First-principles data

α-cristobalite SiO2(101) with 4.9 single silanols per nm², C atom (in C3H9O4Si; bonded to 3 H and C) of the adsorbed product of the step O-SiHMe(OEt)* + O3 → O-SiMe(OEt)(OOOH)* (earlier: SiHMe(OEt)2 binds at O-H and loses OEt as EtOH), coverage 0.61 per nm²
functional: PBEsol ΔSCF on r2SCAN+rVV10 geometries
remark: not checked against measurements; the product may have lower forms
core-level C 1s binding-energy shift (relative to C bonded to 3 H and C in gaseous SiHMe(OEt)2): -0.15 eV

hydroxylated (001) face of anatase-phase TiO$_{2}$ bearing 4.7 terminal OH groups per square nanometer, C atom (bonded to 2 H and 2 C; one of 2 alike) of intact adsorbed trimethyl(pyrrolidino)silane, adsorption density 0.78 nm⁻²
functional: r2SCAN ΔSCF on r2SCAN+rVV10 geometries
remark: not checked against measurements; the real surface's full reconstruction is left out; at best metastable, as a reacted form is lower
core-level C 1s binding-energy shift (relative to C bonded to 2 H and 2 C in gaseous SiMe3(NC4H8)): -0.35 eV
initial-state part of the C 1s shift (relative to C bonded to 2 H and 2 C in gaseous SiMe3(NC4H8)): 0.74 eV
final-state (screening) part of the C 1s shift (relative to C bonded to 2 H and 2 C in gaseous SiMe3(NC4H8)): -1.09 eV

a-Si$_{3}$N$_{4}$ carrying 4.3 F and 4.3 NH per square nanometre, C atom (bonded to 3 H and Al; one of 3 alike) of intact adsorbed AlMe3, adsorption density 0.86 nm⁻²
functional: HSE06 ΔSCF on r2SCAN+rVV10 geometries
remark: not checked against measurements; one small patch, and a learned potential made the glass; the surface is metastable, as it has a lower form
C 1s BE shift from the vapor-phase AlMe3 value for C with bonds to 3 H and Al: -1.96 eV

clean (111) surface of iridium, C atom (bonded to 3 H and C; one of 4 alike) of intact adsorbed Zr(NEtMe)4, adsorption density 0.63 nm⁻²
functional: r2SCAN ΔSCF on r2SCAN+rVV10 geometries
remark: not checked against measurements; a charge-transfer final state, so the main line may lie higher
core-level C 1s binding-energy shift (relative to C bonded to 3 H and C in gaseous Zr(NEtMe)4, after adding the adsorbate-free surface's work function): 0.06 eV
final-state (screening) part of the C 1s shift (relative to C bonded to 3 H and C in gaseous Zr(NEtMe)4, after adding the adsorbate-free surface's work function): -1.60 eV

4H-SiC with SiO$_{2}$ films on its polar faces, C atom (bonded to 3 Si at 1.88 to 1.90 Å and 1 P at 1.89 Å; bonded to the added P; 1.4 Å into the 4H-SiC from the interface at the Si face (0001) of 4H-SiC) at a Si dangling bond (backed by three C) with P in place of the Si (charge 0; 0.6 Å into the 4H-SiC from the interface at the Si face (0001) of 4H-SiC) in a stack
functional: r2SCAN ΔSCF on HSE06 geometries
remark: atoms' shifts narrowly missed their lab check; one small model of the interface
C 1s chemical shift relative to the same atom in the absence of the defect: 0.36 eV

amorphous Al$_{2}$O$_{3}$ with 7.2 OH groups/nm², C atom (bonded to N and 3 C; C-N 1.46 Å, C-C 1.53 to 1.54 Å) of intact adsorbed Mo(NtBu)2(NMe2)2, adsorption density 0.45 nm⁻²
functional: PBEsol ΔSCF on r2SCAN+rVV10 geometries
remark: not checked against measurements; one small patch, and a learned potential made the glass; the surface is metastable, as it has a lower form; at best metastable, as a reacted form is lower; a bond of the surface opens
core-level C 1s binding-energy shift (relative to C bonded to N and 3 C in gaseous Mo(NtBu)2(NMe2)2): 0.29 eV

clean AlN(10$\bar{1}$0), C atom (in C2H6N; bonded to 3 H and N; C-N 1.42 Å) of the adsorbed product of the step Ti(NMe2)4 → Ti(NMe2)3* + NMe2*, adsorption density 1.08 nm⁻²
functional: PBEsol ΔSCF on r2SCAN+rVV10 geometries
remark: not checked against measurements; the product may have lower forms
core-level C 1s binding-energy shift relative to C bonded to 3 H and N in gaseous Ti(NMe2)4, a mean over 8 such atoms: -0.28 eV

H-terminated Ge(100)-(2×1) (one H per dimer atom), C atom (in C2H5; bonded to 3 H and C) of the adsorbed product of the step Ge-H* + ZnEt2 → Ge-Et* + ZnHEt, adsorption density 0.78 nm⁻²
functional: HSE06 ΔSCF on r2SCAN+rVV10 geometries
remark: not checked against measurements; the product may have lower forms
C 1s core-level shift (CLS) relative to C bonded to 3 H and C in gas-phase ZnEt2: -1.06 eV

clean m-HfO$_{2}$($\bar{1}$11), C atom (bonded to O and 2 C, and to O of the surface) of intact adsorbed acetone, adsorption density 0.76 nm⁻²
functional: PBEsol ΔSCF on r2SCAN+rVV10 geometries
remark: not checked against measurements; a bond of the surface opens
core-level C 1s binding-energy shift (relative to C bonded to O and 2 C in gaseous acetone): -0.96 eV

clean GaN(10$\bar{1}$0), C atom (bonded to O and Mo; one of 5 alike) of intact adsorbed Mo(CO)6, adsorption density 1.01 nm⁻²
functional: HSE06 ΔSCF on r2SCAN+rVV10 geometries
remark: not checked against measurements; less sure, as electrons probably drifted into a level that the hole pulls down
C 1s CLS relative to the C bonded to O and Mo in gas-phase molybdenum hexacarbonyl: -1.36 eV

bare W(110), C atom (bonded to H and 2 C, and to W of the surface; C-C 1.48 to 1.49 Å, C-surface W 2.22 Å) of intact adsorbed Mo(C6H6)2, coverage 0.88 per nm²
functional: PBEsol ΔSCF on r2SCAN+rVV10 geometries
remark: not checked against measurements; partly dissociated, with a bond stretched by over 18%
core-level C 1s binding-energy shift (relative to C bonded to H, 2 C and Mo in gaseous Mo(C6H6)2, after adding the adsorbate-free surface's work function): -1.39 eV

bare Al(111), C atom (in CO; bonded to O, and to Al of the surface) of the adsorbed product of the step CCTBA → CO* + C11H10Co2O5* (CCTBA dissociates at its Co-C bond), coverage 0.91 per nm²
functional: PBEsol ΔSCF on r2SCAN+rVV10 geometries
remark: not checked against measurements; the product may have lower forms
core-level C 1s binding-energy shift (relative to C bonded to O and Co in gaseous CCTBA, a mean over 6 such atoms, after adding the adsorbate-free surface's work function): -3.36 eV

Si(111), with one Cl on each top Si atom, C atom (in C4H10AlO; bonded to H, O and 2 C) of reacted AlMe2(OiPr) (split into C4H10AlClO (with Cl from the slab, with no bond to the surface) and CH3 (on Si)), coverage 0.87 per nm²
functional: PBEsol ΔSCF on r2SCAN+rVV10 geometries
remark: not checked against measurements; other products may be lower
C 1s binding energy shift relative to C bonded to H, O and 2 C in gas-phase AlMe2(OiPr): -0.75 eV

hydroxylated ($\bar{1}$11) face of monoclinic-phase ZrO$_{2}$ bearing 4.5 bridging OH groups per square nanometer, C atom (bonded to 3 C) of intact adsorbed benzaldehyde, adsorption density 0.75 nm⁻²
functional: HSE06 ΔSCF on r2SCAN+rVV10 geometries
remark: not checked against measurements; a bond of the surface opens
core-level C 1s binding-energy shift (relative to C bonded to 3 C in gaseous benzaldehyde): -1.24 eV

bare Si0.5Ge0.5(100), with buckled dimers (p(2×2)), C atom (in C4H10AlO; bonded to 3 H and C; one of 2 alike) of reacted AlMe2(OiPr) (split into C4H10AlO (on Ge and Si) and CH3 (on Si)), coverage 0.82 per nm²
functional: PBEsol ΔSCF on r2SCAN+rVV10 geometries
remark: not checked against measurements; one random arrangement of the alloy; other products may be lower
carbon 1s core-electron binding energy shift (ΔCEBE) relative to C bonded to 3 H and one C in gaseous (CH3)2AlOCH(CH3)2: -0.07 eV

clean RuAl(110), C atom (bonded to H and 2 C, and to Ru and Al of the surface) of intact adsorbed CoCp2, adsorption density 1.00 nm⁻²
functional: RPBE ΔSCF on r2SCAN+rVV10 geometries
remark: not checked against measurements; partly dissociated, with a bond stretched by over 18%; may be in another magnetic state; at best metastable, as a reacted form is lower
E$_{B}$(C 1s) + Φ(adsorbate-free surface) − E$_{B}$(C 1s of C bonded to 4 H in gas-phase CH$_{4}$): -2.15 eV

Ru(0001)-(2×2) with 0.25 ML of O in hcp sites, C atom (in C7H9; bonded to H and 2 C, and to Ru of the surface; C-C 1.46 Å, C-surface Ru 2.15 Å) of the adsorbed product of the step Ru(EtCp)2 → Ru(EtCp)* + EtCp*, adsorption density 0.99 nm⁻²
functional: RPBE ΔSCF on r2SCAN+rVV10 geometries
remark: not checked against measurements; the product may have lower forms
core-level C 1s binding-energy shift (relative to C bonded to H, 2 C and Ru in gaseous Ru(EtCp)2, the lower in binding energy of 2 such, after adding the adsorbate-free surface's work function): -0.96 eV

clean (111) surface of rhodium, C atom (in C5H4; bonded to 2 C, and to 3 Rh of the surface) of the adsorbed product of the step C5H5* → C5H4* + H* (earlier: Cp is adsorbed alone), adsorption density 1.01 nm⁻²
functional: PBEsol ΔSCF on r2SCAN+rVV10 geometries
remark: not checked against measurements; the product may have lower forms
core-level C 1s binding-energy shift (relative to C bonded to H and 2 C in gaseous CpH, C-C 1.35 to 1.46 Å, after adding the adsorbate-free surface's work function): -1.11 eV

clean (111) surface of copper, C atom (in a molecule with no bond to the surface; bonded to 3 H and C; one of 3 alike) of intact adsorbed NEt3, adsorption density 1.14 nm⁻²
functional: PBEsol ΔSCF on r2SCAN+rVV10 geometries
remark: not checked against measurements; the hole is probably overscreened in this small cell; a charge-transfer final state, so the main line may lie higher
core-level C 1s binding-energy shift (relative to C bonded to 3 H and C in gaseous NEt3, after adding the adsorbate-free surface's work function): -0.60 eV

gaseous dichlorodimethylsilane (SiMe2Cl2), C atom (bonded to 3 H and Si; one of 2 alike), molecule in isolation
functional: CCSD(T) with a fixed core hole on r2SCAN+rVV10 geometries
ΔE$_{B}$(C 1s) relative to C bound to 4 H in CH$_{4}$(g): -0.33 eV

clean (0001) surface of cobalt, C atom (bonded to H, 2 C and Co; one of 2 alike) of intact adsorbed CoCp2, adsorption density 1.19 nm⁻²
functional: PBEsol ΔSCF on r2SCAN+rVV10 geometries
remark: not checked against measurements; partly dissociated, with a bond stretched by over 18%; at best metastable, as a reacted form is lower
E$_{B}$(C 1s) + Φ(adsorbate-free surface) − E$_{B}$(C 1s of C bonded to 4 H in gas-phase CH$_{4}$): -1.60 eV

clean MgO(100), C atom (bonded to 3 H and N; one of 8 alike) of intact adsorbed Zr(NMe2)4, adsorption density 0.71 nm⁻²
functional: PBEsol ΔSCF on r2SCAN+rVV10 geometries
remark: not checked against measurements
C 1s core-level shift (CLS) vs. gas-phase Zr(NMe2)4 C bonded to 3 H and N, mean of 8 alike atoms: -0.86 eV

4H-silicon carbide, complex formed by Ti at the Si position and a F interstitial defect, 4H polytype, charge +1, on the Si site with 4 C at 1.88 to 1.89 Å, atom: C with 1 F at 1.45 Å and 3 Si at 1.87 Å, 1.4 Å from the defect
functional: r2SCAN ΔSCF
remark: such values missed their lab check
C 1s XPS chemical shift vs. the equivalent site in the defect-free crystal: 2.57 eV
C 1s binding energy minus its site-averaged value in the defect-free lattice: 2.60 eV
initial-state component of the carbon 1s XPS chemical shift, referenced to the same crystallographic site in the defect-free host: 2.17 eV
ΔE$_{B}$(C 1s) due to final-state effects (vs. the same site in the pristine host): 0.40 eV

fluorinated bixbyite Y$_{2}$O$_{3}$(111) slab with 3.1 bridge-site F atoms per nm² of surface, C atom (in C2H3O2; bonded to 3 H and C) of reacted acetic acid (split into C2H3O2 (on Y) and H (on O)), adsorption density 0.52 nm⁻²
functional: PBEsol ΔSCF on r2SCAN+rVV10 geometries
remark: not checked against measurements; other products may be lower
C 1s BE shift (reference: C attached to C and 3 H in AcOH vapor): -1.18 eV